DFT results

r2SCAN+D3(BJ)-ATM run on tetragonal thoria [I4/mmm], F(O) defect, under -2% of biaxial strain in the (001) plane, 1 in 16 finished: net spin moment of the cell = 1 μB, largest spin moment on one atom = 0.040 μB
DFT (PBEsol) run on trigonal AlCu2O4Sc [P-3m1], N(O) defect (next to 1 Cu), 1 in 16 finished: net spin moment of the cell = 1 μB, largest spin moment on one atom = 0.172 μB
DFT (PBE) run on orthorhombic CGeSeZn [I2_12_12_1], Li(Zn) defect, 12.5% Li (remark: doubtful) finished: net spin moment of the cell = 0.000 μB, largest spin moment on one atom = 0.000 μB
LAK run on beta-lithium phosphate, Si(P) defect, 1 in 4 finished: net spin moment of the cell = 1 μB, largest spin moment on one atom = 0.222 μB